Calculated properties

We ran PBEsol on HSE06 geometries on an O vacancy (charge 0; 0.2 Å into the Si0.5Ge0.5 from the interface; nearest its centre are Si at 1.4 Å, Si at 1.4 Å and O at 2.5 Å) in a stack of SiO2-capped Si0.5Ge0.5(001) pseudomorphically strained to silicon (remark: atoms' shifts narrowly missed their lab check; one small model of the interface; the alloy is an ordered stand-in) and found that its change in initial-state Si 2p binding energy caused by the defect at one atom 4.1 Å from its centre is 0.06 eV.
We ran r²SCAN+rVV10//rev-vdW-DF2 on the reaction Al(CH3)3* → Al(CH3)2* + CH3* on Mo(321) precovered with 7.2 Cl per nm² (1.11 nm² cell) (remark: the same calculation in rev-vdW-DF2 missed its lab check on clean surfaces' barriers; the layer rearranges into a higher form than its reference, and a lower one may exist) and found that its apparent activation barrier, referenced to the gas-phase reactant is -0.77 eV.
We ran r²SCAN with a full core hole on an O atom (neighbours Ga at 1.88 Å (which has 4 O), Zn at 2.00 Å (4 O), In at 2.14 Å (5 O), In at 2.38 Å (6 O)) in amorphous indium gallium zinc oxide with an atomic ratio of In:Ga:Zn = 2:1:3 (quenched structure 7, no defects, broadening of 1 eV, energy axis shifted so the ZnO peak matches experiment) (remark: such values missed their lab check; a learned potential made the glass) and found that its photon energy at which the O K-edge absorption cross section first reaches 0.25 Mb is 532.19 eV, its centre of gravity of the oxygen K-edge X-ray absorption spectrum over 528–548 eV is 538.28 eV, its photon energy of the 1st of 2 absorption maxima at the oxygen K edge is 534.1 eV and its O K-edge absorption peak energy (2nd of 2 peaks) is 537.1 eV.
When vanadium substituting for Hf in hafnon (HfSiO4) (charge 0, spin 1/2, about D2d symmetry, nucleus: V with 8 O at 2.05 to 2.17 Å, part of the defect and with the most spin) is calculated with PBEsol on HSE06 geometries (remark: not checked against measurements), the quadrupole coupling constant e²qQ/h for ⁵¹V is -11.8 MHz.
When the reaction SiH2(g) + H* → SiH3* (insertion in a surface bond) at a surface Si atom on 3C-SiC(001)-2×1:H (1.52 nm² surface cell) is calculated with ωB97M-V//r²SCAN+rVV10 (remark: not checked against measurements; a structure isn't fully relaxed), the reactant adsorption energy (negative if bound) is -0.88 eV and the ΔE_rxn from the separated reactants to the product is -2.43 eV.
When a C atom (in C2H5Zn; bonded to 2 H, C and Zn) of the adsorbed product of the step N-H* + ZnEt2 → N-ZnEt* + C2H6 on AlN(10-10) with 1 ML of NH2 on Al and 1 ML of H on N (1 ML = one per top-layer atom of that element) (surface coverage 1.08 nm⁻²) is calculated with r²SCAN+rVV10 (remark: the product may have lower forms), the bonded C–H distance is 1.10 Å, the C–C bond length is 1.53 Å, the bonded C–Zn distance is 1.96 Å and the z − z(top heavy atom of the adsorbate-free surface) is 1.9 Å.
When interstitial vanadium diffusion in tantalum nitride (Ta4N3) in I4/mmm (vacancy-ordered rock-salt structure) is calculated with PBEsol on r²SCAN geometries (remark: not checked against measurements), the Em (3D) is 2.83 eV and the transition-state solution energy of V, highest saddle, vs. elemental bulk V is 8.87 eV.
When an O atom (in C4H10GaO3; bonded to 2 O) of the adsorbed product of the step O-GaEt2* + O3 → O-GaEt(CH2CH2-OOOH)* (earlier: GaEt3 binds at O-H and loses Et as C2H6) on α-cristobalite SiO2(101) slab with single (Q3) silanols at a coverage of 4.9 nm⁻² (surface coverage 0.61 nm⁻²) is calculated with HSE06 ΔSCF on r²SCAN+rVV10 geometries (remark: its lab check passed, but had no case like this; the product may have lower forms; less sure, as electrons probably drifted into a level that the hole pulls down), the BE(O 1s) relative to E_vac of the surface prior to adsorption (single-line experimental calibration) is 540.57 eV and the O 1s binding energy shift relative to the substrate peak is 2.61 eV.
When Co substituting for Zr (Co_Zr) in monoclinic ZrO2 in P21/c (charge -2, spin 3/2, about C1 symmetry, nucleus: Co with 6 O at 2.06 to 2.32 Å, part of the defect and with the most spin) is calculated with PBEsol on HSE06 geometries (remark: transition-metal guests' couplings missed their lab check; the orbital term is left out, and may be large), the isotropic HFC a_iso for cobalt-59 is -145 MHz and the ⁵⁹Co anisotropic HFCC T (A∥ = a_iso + 2T) is 19.0 MHz.
When a Ga atom (neighbours O at 1.84, 1.85, 1.87 and 1.91 Å; nearest metal Ga at 3.09 Å; 3.48 Å from the defect) at an O vacancy with one H 4.3 Å away (charge 0; as H on metal; the missing O was bonded to 3 Ga; the metals nearest to the vacant site are Ga at 1.7 Å, Zn at 2.0 Å, In at 2.1 Å, Ga at 3.1 Å and Zn at 3.4 Å) in amorphous indium gallium zinc oxide with an atomic ratio of In:Ga:Zn = 1:4:1 is calculated with LAK on r²SCAN geometries (remark: a learned potential made the glass; this form is never the stable one in HSE06), the integrated s spin density within the atom's PAW sphere is 0.002 electrons, the p-orbital spin population in the atom's PAW sphere is 0.003 electrons and the d spin density integrated over the atom's PAW sphere is 0.001 electrons.
We ran PBEsol on HSE06 geometries on a Ga–H defect pair (Ga_Mg–H_i) in magnesium oxide (MgO) in Fm-3m (charge -1, spin 1/2, about C3v symmetry, nucleus: Mg with 1 H at 1.84 Å and 6 O at 2.11 to 2.25 Å, 2.88 Å from the atom with the most spin, mean of 3 alike) (remark: this charge is never the stable one; the isotropic part lacks core polarization) and found that its ²⁵Mg isotropic hyperfine coupling constant is -1.14 MHz and its axial component b of the ²⁵Mg hyperfine tensor (A∥ = A_iso + 2b) is -0.40 MHz.
When Ca on Al's site next to a vacancy of O in α-Al2O3 in R-3c (charge +2, spin 1/2, about C1 symmetry, nucleus: O with 4 Al at 1.87 to 2.01 Å, 2.52 Å from the atom with the most spin) is calculated with DD-PBE0 on HSE06 geometries, the ¹⁷O isotropic hyperfine coupling constant is -15.1 MHz, the anisotropic ¹⁷O hyperfine coupling constant b (A∥ = a + 2b) is -15.3 MHz, the ¹⁷O CQ is -1.17 MHz and the integrated spin magnetization in the atom's Voronoi volume is 0.084 electrons.
We ran binary-encounter-Bethe (BEB) theory on G0W0 levels//ωB97X-D3(BJ) on gaseous Y(MeCp)3 (name: tris(methylcyclopentadienyl)yttrium) (remark: not checked against measurements) and found that its peak electron-impact TICS is 51.1 Å² and its electron energy at the ionization cross section maximum is 70 eV.
We ran r²SCAN+rVV10 on a shorted thin-film capacitor of wurtzite-structured Zn0.67Mg0.33O(0001) with N-terminated ZrN(111) as top and bottom electrodes (8-cation-layer monodomain film, minority cations ordered in zigzag chains, sharp interfaces, NaCl-type ZrN electrodes strained to the film lattice, layer index increasing in the direction of the polarization) (remark: not checked against measurements; an electrode reconstructed) and found that its out-of-plane polar offset Δz(cation–anion) at cation plane 7 is 0.59 Å and its out-of-plane polar offset Δz(cation–anion) at cation plane 8 is 0.61 Å.
When the band of the Si-N stretch of NH2 bonded to Si (mixed with the motion of the slab's own bonds; one mode per cell) at the reacting site before the step N-H* + B2H6 → N-B2H5* + H2 on β-Si3N4(0001) covered with NH2 (6.0 nm⁻²) and NH (6.0 nm⁻²) (cell area 1.5 nm²) is calculated with rev-vdW-DF2 (remark: such values missed their lab check in r2SCAN+rVV10), the ω_harm is 815 1/cm.
When the 1st intermediate of aq. W-O cleavage by HF (WO2(OH)-OWO2OH, cluster model for WO3) (2 further explicit waters, etchant at 1 mol/L, a path on which the metal first binds the new group; at this point: with the bond whole and a new group other than water on the metal) is calculated with B3LYP-D4/C-PCM, the r(W–O_leaving) is 1.950 Å, the W–F distance to the incoming group is 1.923 Å and the new bond–leaving group bond angle is 153 °.